α-cristobalite SiO2(101) with 4.9 single silanols per nm², band of the bend of NH bonded to N and Ru (the lower in wavenumber of 2 such; one mode per cell) at the reacting site after the step O-Ru(EtCp)* + N2H4 → O-Ru(NHNH2)* + EtCpH (earlier: Ru(EtCp)(dmpd) binds at O-H and loses dmpd as Hdmpd; dmpd = 2,4-dimethylpentadienyl), 1.6 nm² cell by rev-vdW-DF2 (remark: such values missed their lab check in r2SCAN+rVV10; the product may have lower forms) => wave number (harmonic) 758 cm⁻¹
OH-terminated α-Al2O3(0001) with 15.3 bridging OH nm⁻², band of the antisymmetric deformation of CH3 bonded to Si (6 modes per cell) at the reacting site before the step O-SiMe3* + TiCl4 → O-TiCl3* + SiMe3Cl (earlier: SiMe3(NMe2) binds at O-H and loses NMe2 as HNMe2), 1.4 nm² cell by r2SCAN+rVV10 (remark: such values missed their lab check in r2SCAN+rVV10) => intensity-weighted ⟨ν̃_harm⟩ 1484 cm⁻¹, harmonic frequency ω of the deuterated analog (D for H) 1071 cm⁻¹
hexagonal La2O3, Al_La-N_O, charge -1, at a 4-fold site of O, C1 but nearly Cs symmetry, local vibrational mode: the 3rd highest of 4 by PBEsol at r2SCAN's lattice (remark: its lab check passed, but had no case like this) => wave number within the harmonic approximation 602 cm⁻¹
uncovered (111) face of iridium, band of the rock of CH3 bonded to Ir (2 modes per cell) at the reacting site after the step Pt(MeCp)Me3 → Pt(MeCp)Me2* + Me*, 1.0 nm² cell by r2SCAN+rVV10 (remark: such values missed their lab check in r2SCAN+rVV10; other bonds also changed, which the equation doesn't show; the product may have lower forms) => intensity-weighted ⟨ν̃_harm⟩ 764 cm⁻¹, harmonic frequency ω of the deuterated analog (D for H) 565 cm⁻¹
Si(100)-(2×1), with one OH and one H on each dimer, and every OH on the same side of the row, band of the O-H stretch of OH bonded to Hf and Si (one mode per cell) at the reacting site before the step O-H* + O-HfCl3* → (O)2HfCl2* + HCl (earlier: HfCl4 binds at O-H and loses Cl as HCl), 1.2 nm² cell by DFT (PBEsol) => wave number (harmonic) 3505 cm⁻¹
rutile SnO2 (space group P42/mnm), Al_Sn-N_O, charge +4, C1 symmetry, local vibrational mode: the 2nd highest of 6 found about its light atoms, an asymmetric O-N-O stretch by DFT (r2SCAN) (remark: its lab check passed, but had no case like this; the defect has a further local mode, which wasn't calculated) => wave number within the harmonic approximation 1157 cm⁻¹, harmonic LVM frequency (defect nitrogen as ¹⁵N instead of ¹⁴N) 1131 cm⁻¹, harmonic wavenumber after ¹⁶O → ¹⁸O isotopic substitution of one oxygen atom 1.27 Å from the defect's nitrogen 1140 cm⁻¹
α-quartz GeO2, F_O-H_i, charge 0, C1 symmetry, local vibrational mode: the highest of 3, mainly a stretch of Ge-H by HSE06 at r2SCAN's lattice => wave number within the harmonic approximation 2359 cm⁻¹
bare Ru(0001), band of the skeletal bend at C bonded to O, Ru and W (mixed with the skeletal bend at C bonded to O and W; skeletal bend at W bonded to four C and four Ru; the higher in wavenumber of 2 such; one mode per cell) at the reacting site after the step W(CO)5* → W(CO)4* + CO* (earlier: W(CO)6 dissociates at its bond to CO), 1.0 nm² cell by r2SCAN+rVV10 (remark: such values missed their lab check in r2SCAN+rVV10; the product may have lower forms) => wave number (harmonic) 399 cm⁻¹
alpha-SnO (space group P4/nmm), K on Sn's site next to interstitial H, charge 0, C1 but nearly Cs symmetry, local vibrational mode: the 2nd highest of 3, a bend or wag of H across its bond to O by HSE06 at r2SCAN's lattice (remark: the structure may be metastable in r2SCAN) => wave number within the harmonic approximation 1034 cm⁻¹
β-Si3N4(0001) with 6.0 NH2/nm² and 6.0 NH/nm², band of the antisymmetric C-H stretch of CH3 bonded to O (4 modes per cell) at the reacting site after the step N-H* + Si(nPr)(OMe)3 → N-Si(nPr)(OMe)2* + MeOH, 1.5 nm² cell by r2SCAN+rVV10 (remark: such values missed their lab check in r2SCAN+rVV10; the product may have lower forms) => intensity-weighted ⟨ν̃_harm⟩ 3062 cm⁻¹, ν_anh (Morse estimate) 2929 cm⁻¹, harmonic frequency ω of the deuterated analog (D for H) 2271 cm⁻¹
amorphous InGaZnO4 slab bearing 6.9 OH per square nanometer of surface, band of the bend of OH bonded to Ga and W (the highest in wavenumber of 3 such; 2 modes per cell) at the reacting site after the step O-WF5* + H2O → O-WF4(OH)* + HF (earlier: WF6 binds at O-H and loses F as HF), 1.2 nm² cell by r2SCAN+rVV10 (remark: such values missed their lab check in r2SCAN+rVV10; one small patch, and a learned potential made the glass; the product may have lower forms) => intensity-weighted ⟨ν̃_harm⟩ 942 cm⁻¹, harmonic frequency ω of the deuterated analog (D for H) 744 cm⁻¹
hydroxyl-terminated monoclinic HfO2(-111) with 2.3 terminal and 2.3 bridged OH per nm², band of the bend of OH bonded to Hf (one mode per cell) at the reacting site before the step O-H* + TiCl4 → O-TiCl3* + HCl, 1.3 nm² cell by DFT (PBEsol) (remark: such values missed their lab check in r2SCAN+rVV10) => wave number (harmonic) 689 cm⁻¹
monoclinic ZrO2 (space group P21/c), C_O-Ga_Zr, charge +3, at a 3-fold site of O, C1 symmetry, local vibrational mode: the 2nd highest of 3 by HSE06 at r2SCAN's lattice (remark: its lab check passed, but had no case like this) => wave number within the harmonic approximation 1469 cm⁻¹
otherwise clean Si0.75Ge0.25(001)-2×1, band of the bend of SiH bonded to three Si (2 modes per cell) at the reacting site before the step Cl* + H* → HCl(g) (at neighbouring atoms of two dimers in one row (Si-Cl and Si-H)), 2.4 nm² cell by rev-vdW-DF2 => intensity-weighted ⟨ν̃_harm⟩ 586 cm⁻¹
uncovered (110) face of molybdenum, band of the Mo-C stretch of C bonded to three Mo and O (one mode per cell) at the reacting site after the step W(CO)6 → W(CO)5* + CO*, 1.1 nm² cell by rev-vdW-DF2 (remark: such values missed their lab check in r2SCAN+rVV10; the product may have lower forms) => wave number (harmonic) 392 cm⁻¹
bare Cu(111), band of the symmetric Ru-O stretch of O bonded to three Cu and Ru (mixed with the antisymmetric Cu-O stretch of O bonded to three Cu and Ru; one mode per cell) at the reacting site after the step RuO4 → RuO3* + O*, 0.9 nm² cell by r2SCAN+rVV10 (remark: such values missed their lab check in r2SCAN+rVV10; the product may have lower forms) => wave number (harmonic) 569 cm⁻¹